Calculated properties

- MgAg2 in Cmcm, no. 63: DFT (PBEsol) near-Fermi-level density of states (DOS, window half-width ≈ 0.4 eV) 0.313 states/eV per atom, total energy with respect to the Fd-3m structure -86.94 meV atom⁻¹
- MnB4 in Immm, spins ferromagnetic: DFT (PBE) near-Fermi-level density of states (DOS, window half-width ≈ 0.4 eV) 0.143 states/eV per atom, near-EF spin polarization -12.27 %, largest local magnetic moment (spin contribution) 0.659 Bohr magnetons
- Nb2CrCo3 in P6_3/mmc, no. 194: DFT (r2SCAN) near-Fermi-level density of states (DOS, window half-width ≈ 0.4 eV) 1.139 states/eV per atom
- PtNi6CuAl8 in Pmmm, no. 47, -1% axial strain in the [001] direction: DFT (LDA) near-Fermi-level density of states (DOS, window half-width ≈ 0.4 eV) 0.340 states/eV per atom, energy difference ΔE with respect to the unstrained lattice 0.197 meV atom⁻¹, axial stress under uniaxial loading (tensile positive) -0.724 GPa
- Hf3Zr2TiN6 in Cm, no. 8: RPBE near-Fermi-level density of states (DOS, window half-width ≈ 0.4 eV) 0.346 states/eV per atom
- Ru11Rh in Amm2, no. 38, (010) biaxial strain, ε = +1.2%: DFT (r2SCAN) near-Fermi-level density of states (DOS, window half-width ≈ 0.4 eV) 0.832 states/eV per atom, direction-averaged in-plane stress σip (positive for tension) 8.086 GPa
- RuZrMo4N6 in P3m1, no. 156, constrained to the HfZrMo4N6 lattice: DFT (LDA) near-Fermi-level density of states (DOS, window half-width ≈ 0.4 eV) 0.569 states/eV per atom
- ordered CuS0.5Se0.5 in P3m1, no. 156: DFT (LDA) near-Fermi-level density of states (DOS, window half-width ≈ 0.4 eV) 0.303 states/eV per atom
- NbW2Mo3S6Se6 in P-62m, no. 189: GFN1-xTB (tight binding) near-Fermi-level density of states (DOS, window half-width ≈ 0.4 eV) 0.293 states/eV per atom
- MgCu2O3 in Pmmn, no. 59: DFT (PBE) near-Fermi-level density of states (DOS, window half-width ≈ 0.4 eV) 0.357 states/eV per atom
- ordered ZrS0.5SeTe0.5 in P3m1, no. 156, constrained to the Mo2SSe2Te lattice: r2SCAN+D3(BJ) (remark: doubtful) near-Fermi-level density of states (DOS, window half-width ≈ 0.4 eV) 0.551 states/eV per atom
- MoReS3Se in P3m1, no. 156, (0001) biaxial strain, ε = +3.6%: PBE+D3(BJ) (remark: doubtful) near-Fermi-level density of states (DOS, window half-width ≈ 0.4 eV) 0.475 states/eV per atom, near-EF spin polarization 12.07 %